Formula; System; Functional; Remark; Harmonic entropy change of adsorption, ΔS_ads(250 °C, 1 bar) [J/(mol K)]
amorphous HfO2 with 6.7 OH per nm²; B2H6 adsorbed, 1.19 nm² cell; r²SCAN+rVV10; one patch of a glass that a learned potential made; -131